DFT results

MgNbVO6 (P42nm)
functional: r²SCAN shifted to the HSE06 gap
long-wavelength limit of the optical refractive index n∞: 2.56
ion-clamped dielectric constant: 6.54
refractive index at 589 nm: 2.82
optical anisotropy Δn in the long-wavelength limit: 0.053
birefringence Δn at 589 nm: 0.023
direct absorption edge (α = 1 μm⁻¹): 2.67 eV

Tl3DyY2Se6 (C2/m)
functional: r²SCAN+rVV10 shifted to the HSE06 gap
long-wavelength limit of the optical refractive index n∞: 2.72
ion-clamped dielectric constant: 7.40
refractive index at 589 nm: 2.97
optical anisotropy Δn in the long-wavelength limit: 0.101
birefringence Δn at 589 nm: 0.131
direct absorption edge (α = 1 μm⁻¹): 2.91 eV

SrHfS3 (Pmc21)
functional: r²SCAN shifted to the HSE06 gap
long-wavelength limit of the optical refractive index n∞: 2.70
ion-clamped dielectric constant: 7.28
refractive index at 589 nm: 3.14
optical anisotropy Δn in the long-wavelength limit: 0.025
birefringence Δn at 589 nm: 0.095
direct absorption edge (α = 1 μm⁻¹): 2.23 eV

C4H4BrCu3N6 (P-1)
functional: r²SCAN+rVV10 shifted to the HSE06 gap
long-wavelength limit of the optical refractive index n∞: 1.95
ion-clamped dielectric constant: 3.82
refractive index at 589 nm: 2.02
optical anisotropy Δn in the long-wavelength limit: 0.220
birefringence Δn at 589 nm: 0.232
Abbe value: 19